First-principles data

* InScSe₂Te (space group R3m): PBE+D3(BJ) calculated VBM–CBM gap 0.22 eV